Computed values

1. SiH3(NMe2) adsorbed on Mo(110), with half a layer of O in threefold hollows (2×1), molecular adsorbate, areal density 0.89 nm⁻²: vdW-DF2 (remark: at best metastable, as a reacted form is lower in r2SCAN+rVV10) shortest interfacial H-Mo bond, adsorbate H to substrate Mo 2.01 Å
2. atomic H adsorbate on a free-standing single layer of MoSe$_{2}$, surface coverage 0.66 /nm²: r2SCAN+rVV10 shortest interfacial H-Mo bond, adsorbate H to substrate Mo 1.86 Å
3. SiHCl$_{3}$* on Si-terminated Mo$_{5}$Si$_{3}$(110): rev-vdW-DF2 nearest-neighbour H_ads–Mo_surf distance 2.15 Å, r(Cl–Si) within the adsorbate 2.04 Å, r(Si–H) within the adsorbate 1.50 Å
4. atomic H adsorbed on Si-terminated tetragonal MoSi2(112) precovered with 19.4 Mo per nm², 1.24 nm² cell: rev-vdW-DF2 (remark: an adsorbed state may be short-lived) nearest-neighbour H_ads–Mo_surf distance 1.98 Å